First-principles data

According to r2SCAN ΔSCF on r2SCAN+rVV10 geometries, a Sn atom (in C6H18N3Sn; bonded to 3 N, and to Si of the surface) of reacted Sn(NMe2)4 (split into C6H18N3Sn (on Si) and C2H6N (on Si)) on H-terminated Si(100)-(2×1) (one H per dimer atom) (adsorption density 0.85 nm⁻²) (remark: its lab check passed, but had no case like this; its calibration, in a metal, may not carry over; other products may be lower) has a core-level Sn 3d5/2 binding energy (from the vacuum level of the adsorbate-free surface, calibrated to one measured line) of 490.41 eV.